Computed values

compound	space group	system	theory	remark	result	lab value
AgGa2Sc8(1 1 0)	C2/m	13.3 Å thick	hybrid DFT (HSE06)	doubtful: it includes the strain energy of another functional's geometry	surface energy per unit area 1.34 J/m^2	-
Al2FeMnRh4	P4/mmm	Mn-site Mg, 1/4 substitution	r2SCAN+rVV10	-	energy of substitution 0.01 eV	-
Al6As4GaInP4	Imm2	-	DFT-PBEsol	-	electron effective mass 0.31 m_0	-
BiTaO4	P-1	Ge substituting for Ta (site 1 of 2), 1 in 4	DFT-PBEsol	-	energy of substitution 6.06 eV	-
Ag12Au2In5(0 1 0)	C2/m	7.7 Å thick	hybrid DFT (HSE06)	-	E_vac − EF 4.29 eV	-
N7Sc4Y3	R-3m	neutral Sc vacancy (site 2 of 2), 42-atom supercell, elemental reference states	DFT-PBEsol	doubtful: it relaxed to a cell whose proportions differ from the given one's by over 8%	defect formation energy 9.64 eV	-
NbNi2	I4/mmm	-	MACE-MPA-0 (machine-learned potential)	-	incompressibility 187 GPa	-
Au2CsK2(1 0 0)	Cmc21	7.7 Å thick	r2SCAN+SOC	-	mean density of states in a window of roughly ±0.2 eV centred on EF 0.558 states/eV per atom	-
HfTe5	-	freestanding sheet	hybrid DFT (HSE06)	-	lattice constant a 3.970 angstrom; unit-cell parameter b 14.18 angstrom; vertical distance between the top and bottom atoms 4.017 angstrom	-
MoNb2V(1 1 0)	Fm-3m	11.2 Å thick	BLYP	-	mean density of states in a window of roughly ±0.2 eV centred on EF 1.217 states/eV per atom	-
Ag2GeS4Sr	Pmn21	-	hybrid DFT (HSE06)	-	calculated band-gap energy 2.44 eV	Ag2GeS4Sr (tetragonal): band gap 1.73 eV
Co2PtNi2	-	(10-11) film, about 9 Å thick (on the ordered crystal's own axes), with Fe for the outermost Co	DFT-PBEsol	-	E_vac − EF 4.78 eV	-
Ba2InReO6	Fm-3m	Pb substituting for In, 1 in 4	MS-PBEl	-	mean density of states in a window of roughly ±0.4 eV centred on EF 0.299 states/eV per atom; spin polarization near the Fermi level 92.34 %; total spin magnetic moment of the cell 7 Bohr magnetons; maximum atom-resolved spin moment 1.873 Bohr magnetons	-
CuO14S2ScTe2Y	P1	-	B3LYP	-	maximum atom-resolved spin moment 0.718 Bohr magnetons	-
MoN4Nb3	P-6m2	-	DFT (LDA)	-	formation energy per atom -1.31 eV/atom	-
SeZr2	P63/mmc	Se-site Cl, 1/8 substitution	DFT (LDA)	doubtful: it includes the strain energy of another functional's geometry	energy of substitution 0.48 eV	-
In4N3P	P3m1	-	r2SCAN+SOC	-	mean density of states in a window of roughly ±0.4 eV centred on EF 0.073 states/eV per atom	-
BaInRh2(10-10)	R-3m	5.3 Å thick	DFT (LDA)	-	E_vac − EF 2.39 eV	-
Al2Au2Zn(0 1 0)	Pmmn	8.7 Å thick	SOGGA	-	mean density of states in a window of roughly ±0.2 eV centred on EF 0.346 states/eV per atom	-
Br4MoO	I4	-	PBEsol+DMFT	-	largest paramagnetic-state d-shell local moment at long times 0.027 Bohr magnetons; maximum short-time (τ = 0) d-shell moment 1.689 Bohr magnetons	-
BaGa4O7	Pmn21	Cd substituting for Ga (site 1 of 2), 1 in 16	DFT (r2SCAN)	-	calculated maximum bandgap in the neighbourhood of the Fermi energy 2.838 eV; calculated electronic gap between occupied and empty levels 0.406 eV	-
NbSe4Sn2Te4Zr	Pm	-	MACE-MPA-0 (machine-learned potential)	doubtful: it includes the strain energy of another functional's geometry	formation energy per atom -0.52 eV/atom	-
Ba2GaNbO6	P4/mmm	F substituting for O (next to 1 Ga and 1 Nb), 1 in 24	DFT-PBEsol	-	energy of substitution -0.81 eV	-
InSSbSn(11-20)	R3m	7.1 Å thick	hybrid DFT (HSE06)	-	ionization energy 4.90 eV	-
Cd3MgTe4	Pmm2	Cd-site Ga (site 1 of 2), 1/12 substitution	r2SCAN+rVV10	doubtful: the moment doesn't fit the electron count, so bands are partly filled on this k-mesh	total spin magnetic moment of the cell 0.750 Bohr magnetons; maximum atom-resolved spin moment 0.184 Bohr magnetons	-
Ag2Ba2F2SeTe	P4mm	neutral H in an interstitial position, 32-atom host supercell	DFT-PBEsol	-	total spin magnetic moment of the cell 0.926 Bohr magnetons; maximum atom-resolved spin moment 0.183 Bohr magnetons	-
Pt3SSe3Te2	Cm	-	r2SCAN+D3(BJ)	-	lattice constant a 12.23 angstrom; unit-cell parameter b 3.811 angstrom; c lattice constant 8.459 angstrom	-
Mg2O4Si	P-3m1	Mg-site Rh (site 1 of 2), 1/12 substitution	DFT (r2SCAN)	-	energy of substitution 6.51 eV	-
K4Re2OCl10	Fmmm	-	hybrid DFT (HSE06)	not the ground state	calculated electronic gap between occupied and empty levels 1.167 eV	-
Hf6PtIn2	P-62m	-	r2SCAN+D3(BJ)	-	mean density of states in a window of roughly ±0.4 eV centred on EF 0.827 states/eV per atom	-
Al4GaN2P3(1 0 0)	I-4m2	3.6 Å thick	mBEEF	doubtful: it includes the strain energy of another functional's geometry	surface energy per unit area 0.66 J/m^2	-
Au3Pd2Sn2(0 1 0)	C2/m	7.0 Å thick	HSE12s	-	E_vac − EF 4.34 eV	-